Calculated properties

## trigonal Sr6Cr2Ge3WO18 (space group P-3m1, #164), element: O, temperature: 1200, vacancies: 2
PET-OMat, by classical dynamics results
log10 of O's tracer diffusion coefficient (or its upper limit) at 1200 K with 2% of its sites empty, in dynamics under a universal potential: -5.98 cm²/s
log10 of O's ionic conductivity (or its upper limit) at 1200 K with 2% of its sites empty, in dynamics under a universal potential: -0.10 S/cm
activation energy of O's diffusion with 2% of its sites empty, in dynamics under a universal potential: 0.31 eV